- freestanding (011)-oriented ZrO2 thin film 8 cation layers thick, cut from the ferroelectric orthorhombic Pca2_1 phase, polar axis along c, 3 H2O adsorbed on each surface and 1 H⁺ transferred from the positive to the negative surface per 38 Å² cell: r2SCAN+rVV10 (remark: not checked against measurements; some molecules are loosely bound and turn easily; sensitive to the arrangement of H; the k-mesh can miss a band edge) electron affinity (from the bulk band edge, polarization's positive face) 2.11 eV, electron affinity (from the bulk band edge, polarization's negative face) 2.32 eV
- a free-standing (100) film of 12 cation layers cut from polar orthorhombic (Pca21) HfO2, polar axis c, bare: one-shot HSE06 on r2SCAN+rVV10 orbitals and geometries (remark: not checked against measurements; the k-mesh can miss a band edge) electron affinity (from the bulk band edge, mean of both faces) 2.55 eV
- a free-standing (100) film of 6 cation layers cut from monoclinic (P21/c) Hf0.5Zr0.5O2, Hf and Zr in alternate planes, at +3% biaxial strain, bare: r2SCAN+rVV10 (remark: not checked against measurements; the k-mesh can miss a band edge) electron affinity (from the bulk band edge, mean of both faces) 3.74 eV